We ran mBEEF on GeSi5C2 (Amm2) and found that its density of electronic states g(E) within roughly 0.2 eV on either side of the Fermi level is 0.063 states/eV per atom.
We ran r2SCAN+D3(BJ)-ATM on BiAg2GaS4 (I-4) (remark: doubtful) and found that its effective mass of electrons is 0.71 m_0.
We ran DFT-r2SCAN on Mg2Si2PSb2As (C2) and found that its calculated density is 3.650 g cm⁻³, its mean nearest-neighbour distance is 2.443 Å, its unit-cell parameter a is 12.60 Å, its b is 6.182 Å, its c-axis lattice parameter is 6.004 Å and its conventional unit-cell parameter β is 117.9 deg.
We ran PET-MAD-S 1.6 (machine-learned potential) on BaPbTe2 (R3m) and found that its formation energy per atom is -1.3 eV atom⁻¹.
When WPt2S6 (C2/m) is calculated with DFT-PBEsol (remark: doubtful: it includes the strain energy of another functional's geometry), the formation energy per atom is -0.4 eV atom⁻¹.
We ran PET-OMat-S (machine-learned potential) on LuScAsTe (R3m) (remark: without LO-TO splitting) and found that its highest-frequency Γ mode without LO–TO splitting is 232 1/cm.
We ran r2SCAN0+SOC on HfTiSi2O8 (I-4m2) and found that its atomic volume is 10 Å³ per atom.
When LiTaPtCd (F-43m) is calculated with DFT-PBEsol, the bulk modulus is 164 GPa.
We ran DD-r2SCANH on fergusonite LuNbO4 (uniaxial strain ε = +0.8% along [100]) and found that its theoretical energy gap is 6.1 eV.
When LuMoO4Cl (P-1) (biaxially strained by -1% in the (001) plane) is calculated with DFT-HSE06, the theoretical minimum direct band gap is 4.467 eV.
We ran DFT-PBEsol on SrLa2ZnO5 (I4/mcm) and found that its atomic volume is 14 Å³ per atom.
When In5GaP4As2 (P3m1) (at the lattice parameters of In5GaP4Sb2) is calculated with DFT-HSE06, the theoretical minimum direct band gap is 0.338 eV.